DFT results

orthorhombic NbO4Sb [Cmmm, orthorhombic]
functional: PBEsol
lowest optical phonon at the zone centre (negative if imaginary): -203.4 cm⁻¹

orthorhombic Fe2Ni3Pt3 [Pmm2, orthorhombic]
functional: PBE
net magnetic moment: 1.17 μB/atom

tetragonal ordered Ge0.5Si0.5O2 [I-4, tetragonal], -3% axial strain in the [100] direction
functional: rigid-ion Morse (force field)
volume: 18.6 Å³/atom

Bi2TiScO6 [Amm2]
functional: PBEsol
density of states within about 0.2 eV of the Fermi level: 0.319 states/eV per atom

B6N5P [Cm], -1.2% biaxial strain in the (001) plane
functional: PBE
calculated smallest direct gap: 2.037 eV

monoclinic GaInO6Sc2 [Cm, monoclinic]
functional: PBE
remark: doubtful
hole mass (harmonic mean over directions): 1.640 m_e

cubic Na3SbSe4 [I-43m], +2.4% biaxial strain in the (001) plane, other dimensions held
functional: PBE+D3(BJ)
calculated band gap: 0.91 eV

rhombohedral AlO6ScY2 [R3, rhombohedral]
functional: SevenNet-l3i5 (machine-learned potential)
elastic constant C44: 69.81 GPa
Poisson's ratio (Hill average): 0.309
longitudinal speed of sound in a polycrystal: 7.331 km/s
transverse speed of sound in a polycrystal: 3.854 km/s
elastic Debye temperature: 553.5 K